{"formula": "Ta diffusion along the Σ9 (114)[1-10] symmetric tilt grain boundary in bcc Mo", "xc": "PBEsol", "remark": "the same calculation in r2SCAN missed its lab check", "migration barrier of the pair of substitutional Ta and a vacancy on Mo sites (along [1-10]) [eV]": 2.05, "migration barrier of the pair of substitutional Ta and a vacancy on Mo sites (along [22-1]) [eV]": 2.11, "migration barrier of the Ta interstitial or interstitialcy (along [22-1]) [eV]": 2.09}